a free-standing (011) film of 5 cation layers cut from polar orthorhombic (Pca21) HfO2, polar axis c, bare
functional: PBEsol on r2SCAN+rVV10 geometries
remark: not checked against measurements; includes the effect of the field from its faces' net charge
surface excess energy per unit area relative to the parent crystal, averaged over both sides: 1.765 J m⁻²
energy above the bulk monoclinic (P21/c) polymorph: 878.5 meV per cation

free-standing (011) slab of polar orthorhombic (Pca21) Hf0.5Zr0.5O2 with 8 cation layers, polar direction c, Hf/Zr/Hf/Zr plane sequence, each surface loses 2 O per 37 Å² cell and gains 2 F per O lost
functional: LDA on r2SCAN+rVV10 geometries
remark: not checked against measurements; includes the effect of the field from its faces' net charge
slab excess energy over the bulk crystal and isolated HF and H2O at 0 K, divided by the combined area of both faces: -0.211 J m⁻²
E_form referenced to monoclinic P21/c bulk and free molecular HF and H2O at 0 K: -18.4 meV per cation

t-ZrO2 (100) slab in vacuum (P42/nmc, 6 cation layers), indices in the a, b, c = 3.6, 3.6, 5.2 Å setting, adsorbate-free
functional: r2SCAN on r2SCAN+rVV10 geometries
remark: not checked against measurements; the film left that phase as it relaxed, and what it became depends on the search
surface excess energy per unit area relative to the parent crystal, averaged over both sides: 1.268 J m⁻²
energy above the bulk monoclinic (P21/c) polymorph: 573.4 meV per cation
absolute value of the vacuum-level discontinuity across the film: 0.00 eV